First-principles data

Task: estimate the r2SCAN+rVV10 with HSE06 band edges result for monolayer PtTe2 on Cu(100) (remark: this method failed a lab check: a barrier's change between two contacts, against spectra).
Answer: electron barrier height 0.847 eV and hole barrier height -0.196 eV

Task: estimate the r2SCAN with HSE06 band edges result for the InP(110)–Na interface (remark: this method failed a lab check: a barrier's change between two contacts on one III–V crystal; this method failed a lab check: a barrier's change between two nitrides or other such compounds on Si or Ge).
Answer: electron barrier height -0.0403 eV and hole barrier height 1.38 eV

Q: What does r2SCAN+rVV10 with HSE06 band edges give for an orthorhombic Zr$_{2}$Se(010)/zircon-type YVO$_{4}$(100) stack (remark: this method failed a lab check: a barrier's change between two metals on one substrate)?
A: The electron barrier height is 0.257 eV and the hole barrier height is 4.20 eV.

Task: estimate the r2SCAN+rVV10 with HSE06 band edges result for a MAX-phase Ti$_{2}$GaN(0001)/trigonal La$_{2}$O$_{2}$S(0001) stack (remark: this method failed a lab check: a barrier's change between two metals on one substrate).
Answer: electron barrier height 0.580 eV and hole barrier height 3.50 eV